Formula; Space group; Case; Functional; Remark; Result
α-cristobalite SiO2(101) with a single-silanol density of 4.9 nm⁻²; -; band of the symmetric C-H stretch of CH3 bonded to N (5 modes per cell) at the reacting site after the step La-O-H* + Hf(NMe2)4 → La-O-Hf(NMe2)3* + HNMe2 (earlier: LaCp3 binds at O-H and loses Cp as CpH, then H2O replaces the grafted group's Cp with OH, releasing CpH (twice)), 1.6 nm² cell; GGA-PBEsol; "not checked against measurements; another conformer than in r2SCAN+rVV10; other bonds also changed, which the equation doesn't show; the product may have lower forms; rough, from few k-points"; in-plane infrared intensity Ix + Iy per cell 480 km/mol
ZrSiO4; I41/amd; Pt on Si's site; HSE; "spin-orbit coupling matters here, and is left out; less sure for a partly filled d or f shell; the host's gap may be too narrow"; "charge-state transition level (2-/-) referenced to the VBM 3.90 eV; charge-state transition level (2-/-) under the CBM 2.56 eV"